DFT results

half-Heusler ScNiBi(110) slab, 4.4 Å slab | DFT (PBEsol) | ionization energy 3.87 eV
Mg$_{4}$Pd$_{9}$AuP$_{4}$ in Cm, #8, widely separated impurity pair | optB88-vdW (remark: doubtful: it includes the strain energy of another functional's geometry) | interaction energy of the pair (negative for attraction) 0.667 eV
tetragonal MgCuO₂ in P4/mmm, #123 | MACE-MPA-0 (machine-learned potential) | energy of mixing from MgO and CuO in the Fm-3m structure -33.57 meV/atom
CsCl-type CoSi, Al atom occupying a Co lattice site, sublattice concentration 1/16 | DFT (r2SCAN) | substitution energy 3.58 eV
Hf$_{2}$ZrNbN$_{4}$(11$\bar{2}$0) slab in P$\bar{6}$m2, #187, 7.7 Å slab | r2SCAN+SOC | work function 4.05 eV
A15 Cr$_{3}$Ir, Cd atom occupying an Ir lattice site, sublattice concentration 1/8 | DFT (PBEsol) | substitution energy 2.57 eV
CaYS$_{2}$ in P4/mmm, #123 | HSE12s | theoretical band gap 0.00 eV
Ag$_{4}$Hg$_{2}$Sn$_{2}$S$_{5}$ClSe$_{2}$ in P1, #1, close dopant pair | PET-OMat-S (machine-learned potential) | interaction energy of the pair (negative for attraction) -0.314 eV
Ti$_{2}$MoAl$_{3}$(100) slab in Cmmm, #65, 8.1 Å slab | hybrid DFT (HSE06) | theoretical band gap 0.00 eV
TiFeCoSn in F$\bar{4}$3m, #216 | DFT (PBEsol) | energy of formation -0.37 eV/atom
AuInTe2 in P21, Sb substituting for Te (4-fold site), 1 in 16 | hybrid DFT (HSE06) | theoretical widest gap near the Fermi level 0.357 eV | theoretical gap between filled and empty levels 0.000 eV
RbMgMnCl6 in C2, (100) surface, 9.8 Å film | DFT (r2SCAN) | largest spin moment on one atom 3.760 μB
Nb$_{5}$WMn$_{4}$(110) slab in P4/mmm, #123, 4.3 Å slab | DFT (PBEsol) | theoretical band gap 0.00 eV
bridgmanite (MgSiO$_{3}$) in Pnma, #62, Na atom occupying a Mg lattice site, sublattice concentration 1/8 | DFT (r2SCAN) | net spin moment of the cell 1 μB | largest spin moment on one atom 0.101 μB
Sn$_{2}$Ge$_{3}$C(100) slab in Imm2, #44, 3.9 Å slab | hybrid DFT (HSE06) | electron affinity 3.88 eV
Th5Pb3 in P63/mcm, Ga substituting for Pb, 1 in 12 | HSE03 | density of states within about 0.4 eV of the Fermi level 0.633 states/eV per atom
TaW$_{3}$S$_{3}$Se$_{5}$ in Cm, #8, neutral Ta self-interstitial, vs. pure elements, 24 atoms/cell | BEEF-vdW (remark: doubtful: it includes the strain energy of another functional's geometry) | defect formation energy 2.13 eV
TaNb$_{7}$(100) slab in I4/mmm, #139, 11.6 Å slab | DFT (r2SCAN) | surface energy 2.27 J/m2
CaMg$_{2}$Zn$_{9}$ in C2/m, #12, neutral missing Mg atom, vs. pure elements, 36 atoms/cell | MACE-MPA-0 (machine-learned potential) | defect formation energy 1.14 eV
Fr$_{2}$WOCl$_{5}$ in I4mm, #107 | r2SCAN+rVV10 | energy of formation -1.88 eV/atom
K$_{2}$NaFeO$_{3}$ in Cmme, #67, F atom occupying an O lattice site (next to 1 Fe), sublattice concentration 1/12 | hybrid DFT (HSE06) | substitution energy -1.30 eV
Pd$_{4}$Cu$_{3}$Ga in I4/mmm, #139, neutral interstitial C, vs. pure elements, 32 atoms/cell | r2SCAN+SOC (remark: doubtful: it includes the strain energy of another functional's geometry) | defect formation energy 3.18 eV
Zn3Mo2O9 in P21/m, Cu substituting for Zn (site 3 of 3), 1 in 6 | hybrid DFT (HSE06) | theoretical gap between filled and empty levels 3.439 eV | net spin moment of the cell 1 μB | largest spin moment on one atom 0.771 μB
V$_{2}$GeO$_{6}$(100) slab in C2/m, #12, 20.6 Å slab | vdW-DF2 | density of states within about 0.2 eV of the Fermi level 0.364 states/eV per atom | spin polarisation near the Fermi level 97.18 % | largest spin moment on one atom 1.134 μB
HfTi$_{2}$Mn$_{8}$Zn in P3m1, #156 | DFT (r2SCAN) | lattice constant a 4.720 Å | lattice constant c 7.787 Å
MnGa$_{12}$ in Im$\bar{3}$, #204, Cu atom occupying a Mn lattice site, sublattice concentration 1/4 | DFT (r2SCAN) | lattice constant a 7.622 Å | mean distance from the doped site to its 12 nearest neighbours 2.765 Å | change in volume per atom 0.120 %
Sn2OFBr in Cmme, (110) surface, 10.3 Å film | HISS | theoretical smallest direct gap 3.288 eV
GaAlNP(11$\bar{2}$0) slab in P3m1, #156, 3.5 Å slab | PBEsol+D3(BJ) | ionization energy 5.68 eV
PdPt2Sb2 in R-3m, Si substituting for Sb, 1 in 14 | DFT (r2SCAN) | substitution energy -0.25 eV
HfB$_{12}$ in Fm$\bar{3}$m, #225, Ga atom occupying a B lattice site, doped with 8.33% gallium | DFT (r2SCAN) | lattice constant a 7.643 Å | mean distance from the doped site to its 5 nearest neighbours 2.035 Å | change in volume per atom 11.30 %
MgMnBi$_{2}$S$_{4}$Br$_{2}$(110) slab in C2/m, #12, 11.1 Å slab | DFT (r2SCAN) (remark: not the ground state) | net moment 0.50 μB/atom
HfMoSi in P-62m, (10-10) surface, 12.1 Å film | TASK | density of states within about 0.2 eV of the Fermi level 0.645 states/eV per atom